{"formula": "orthorhombic Y2Mg3Ag9 intermetallic", "sg": "C222", "xc": "r2SCAN", "worst-axis resistivity scaling figure of merit ρ_0 × λ [×10⁻¹⁶ Ω m²]": 17.2}